DFT results

Mo_i in amorphous Ge2As3Se5, charge state 0, averaged over the lowest-energy site in each cell; r2SCAN (remark: a learned potential made the glass; the guest binds to a flaw of the glass in some cells); net Bader charge of Mo: 1.11 e; total magnetic moment: 1 μ_B
clean nickel (111) surface, ordered monolayer of the carboxylic acid C7H5F9O2 (R-COOH → RCOO* + ½ H2, R = 1H,1H,2H,2H-perfluorohexyl), molecules packed at 2.4 per nm², 1 to a cell; rev-vdW-DF2 (remark: not checked against measurements); energy of reaction per attached molecule starting from the unfunctionalised substrate and the gas (negative if downhill): -1.26 eV; ΔE_rxn per unit area (vs uncoated surface + gas, negative if exothermic): -3.0 eV/nm²; bare-surface work function Φ_0: 5.36 eV
clean Si(100)-p(2×2) buckled-dimer surface after addition of 8.5 Br atoms per nm², recoil ejection of Br from the surface, Br knocked outward at 0° to the surface normal, no atom higher, 1 Br-Si bond to the substrate, 1.18 nm² supercell at 0 K; r2SCAN; d(Br–Si) for the bond to the surface before the kick: 2.21 Å; net Bader charge of the kicked bromine atom prior to recoil: -0.64 e
rhombohedral LaAlO3 (R-3c), vacancy of O, net spin 0 μB at charge +2 and 1 μB at charge +1; HISS (remark: such values missed their lab check); structural relaxation energy of the q = +2 state from the atomic positions of the q = +1 state: 1.28 eV; Huang–Rhys factor for lattice relaxation after the charge-state change +1 → +2, evaluated in charge state +2: 36; effective harmonic phonon energy of the q = +2 potential energy curve in the +2/+1 configuration coordinate diagram: 31 meV; structural relaxation energy of the q = +1 state from the atomic positions of the q = +2 state: 1.32 eV; Huang–Rhys factor for lattice relaxation after the charge-state change +2 → +1, evaluated in charge state +1: 36; effective harmonic phonon energy of the q = +1 potential energy curve in the +2/+1 configuration coordinate diagram: 32 meV
a regular Si-O bond near the interface of amorphous Al2O3 on amorphous SiO2, 0.4 Å into the amorphous Al2O3 from interface 1, total charge 0, reaction: Si-O + H2O → Si-OH + H-O; HSE06 + transition-state theory with a kT/h prefactor (remark: one path at one site in one model; the molecule starts bonded to another atom; not checked against measurements); decadic logarithm of the forward rate constant in 1/s, corrected for zero-point energy, at 125 °C: -19.7; decadic logarithm of the forward rate constant in 1/s, corrected for zero-point energy, at 400 °C: -6.2
the reaction SiHCl3* → SiCl3* + H* on Si-terminated IrSi(011) (axes b < a < c) precovered with 7.6 Cl per nm², 1.57 nm² cell; RPBE//rev-vdW-DF2 (remark: the layer rearranges into a higher form than its reference, and a lower one may exist; the reactant is unbound in this method, so this means little); reaction barrier measured from the adsorbed reactant: 2.78 eV
reaction 5/3 Al(CH3CH(CH2)CH3)3(g) + Co(tmeda)Cl2(g) → CoAl(s) + 2/3 AlCl3(g) + tmeda(g) + 5 CH3C(CH2)CH3(g) + 5/2 H2(g), tmeda: tetramethylethylenediamine; rev-vdW-DF2 (remark: this method missed its lab check, putting depositions too far uphill); ΔE_rxn (electronic): 0.84 eV; free energy of reaction, ΔG_r, at 200 °C and a partial pressure of 1 bar for each gas: -4.46 eV; free energy of reaction, ΔG_r, at 300 °C and a partial pressure of 1 bar for each gas: -5.39 eV; free energy of reaction, ΔG_r, at 400 °C and a partial pressure of 1 bar for each gas: -6.33 eV
amorphous InGaZnO4 bearing 6.9 OH groups per square nanometer, C atom (in C8H20N2OTa; bonded to N and 3 C) of the adsorbed product of the step O-Ta(NtBu)(NEt2)2* + H2O → O-Ta(NtBu)(NEt2)(OH)* + HNEt2 (earlier: Ta(NtBu)(NEt2)3 binds at O-H and loses NEt2 as HNEt2), surface coverage 0.86 nm⁻²; PBEsol ΔSCF on r²SCAN+rVV10 geometries (remark: its lab check passed, but had no case like this; one small patch, and a learned potential made the glass; the surface is metastable, as it has a lower form; the product may have lower forms); binding energy E_b of the carbon 1s level with respect to the vacuum level of the surface without adsorbates (calibrated to one measured line): 290.11 eV
baddeleyite (zirconia), mercury on the zirconium site, charge -1, spin 1/2, about C1 symmetry, nucleus: Zr with 7 O at 2.01 to 2.33 Å, 4.67 Å from the atom with the most spin; HSE06 (remark: this charge is never the stable one; the isotropic part lacks core polarization); axial hyperfine parameter b of ⁹¹Zr (defined by A∥ = a + 2b): -2.85 MHz
Zn monomer at an A step (square microfacet) on Ag(111); RPBE (remark: the same calculation in r2SCAN+rVV10 missed its lab check on metal adatoms); adsorption energy of the adatom attached to the step from the lower terrace, free-atom reference (negative = bound): -0.746 eV
boron nitride (F-43m), vanadium on the boron site, charge 0, spin 1, about Td symmetry, nucleus: B with 4 N at 1.56 to 1.57 Å, 4.42 Å from the atom with the most spin, mean of 12 alike; PBEsol on HSE06 geometries; isotropic hyperfine parameter a for ¹¹B: 0.00 MHz; dipolar hyperfine coupling T of ¹¹B (A∥ = a_iso + 2T): 0.27 MHz; e²qQ/h for ¹¹B: 0.02 MHz; net unpaired spin inside the atomic Voronoi polyhedron: 0.000 electrons
LiF (Fm-3m), (111) surface, 16.1 Å slab, with a stepped cut in a cell of 5.64 × 5.64 Å at 60°, on one of the slab's two faces, for the Li atom 1.09 Å below the outermost atom; r2SCAN (remark: a lower structure may be missing; may depend on the slab's thickness); q_Bader: 0.91 e; closest Li-F contact: 1.818 Å